| formula | symmetry | case | functional | remark | result |
|---|---|---|---|---|---|
| hexagonal gallium nitride | - | interstitial O, charge -1, spin 1/2, about Cs symmetry, nucleus: Ga with 4 N at 1.95 to 1.99 Å, 4.31 Å from the atom with the most spin, mean of 2 alike | DFT-HSE06 | this charge is never the stable one | ⁶⁹Ga quadrupole coupling constant 13.0 MHz; EFG asymmetry (Vxx − Vyy)/Vzz 0.76; Voronoi atomic spin population ρ 0.001 electrons; d-projected spin magnetization within the atom's PAW sphere 0.001 electrons |
| IGZO | P2/m | Si atom occupying a Ga lattice site next to a vacancy on the In sublattice, Ga and Zn ordered in rows, charge -1, spin 1/2, on the In site with 6 O at a mean 2.19 Å, about C1 symmetry, nucleus: Ga with 5 O at 1.87 to 2.15 Å, 4.79 Å from the atom with the most spin | r2SCAN on HSE06 geometries | the sign means little, as η is near 1 | ⁶⁹Ga quadrupole coupling constant -7.22 MHz |
| beta-gallium oxide | C2/m | C atom occupying an O lattice site, charge +1, spin 1/2, on the O site with 3 Ga at a mean 1.87 Å, about Cs symmetry, nucleus: Ga with 5 O at 1.91 to 2.10 Å and 1 C at 2.27 Å, 2.27 Å from the atom with the most spin | PBEsol on HSE06 geometries | this charge is never the stable one; the sign means little, as η is near 1 | ⁶⁹Ga quadrupole coupling constant 10.4 MHz |